First-principles data

formula, symmetry, system, method, remark, top optical phonon [cm⁻¹]
C49 HfSi2, Cmcm, at 16 GPa, DFT-r2SCAN, without LO-TO splitting, 508
ZrTaSi, I4/mmm, +4.5% shear strain between [001] and [100], DFT-HSE06, without LO-TO splitting, 359
AsTeS, No. 12, -, PET-OMAD-S (machine-learned potential), doubtful: it relaxed to a cell whose proportions differ from the given one's by over 8%; without LO-TO splitting, 365
BaMg2P2O8, No. 147, -, DFT-r2SCAN, without LO-TO splitting, 1187
Sr2Ru4Si2AsP, No. 38, -, DFT-HSE06, without LO-TO splitting, 417
TaMoVCrC2, No. 99, "ε_[110] = -2%, uniaxial", PET-OMat-S (machine-learned potential), without LO-TO splitting, 683
CuAg, P6/mmm, -, DFT-PBEsol, without LO-TO splitting, 258
YLuHgO2, No. 107, -, DFT-PBEsol, without LO-TO splitting, 516
WVC2, No. 174, -, DFT-PBEsol, without LO-TO splitting, 809
In2GaAlAs3P, No. 8, +1% isotropic strain within the (001) plane, DFT-r2SCAN, without LO-TO splitting, 346
ZrTiNi, No. 129, at the lattice parameters of ZrTiPd, DFT-HSE06, without LO-TO splitting, 271
SrMoIr, P4/nmm, -, PET-OMAD-S (machine-learned potential), without LO-TO splitting, 265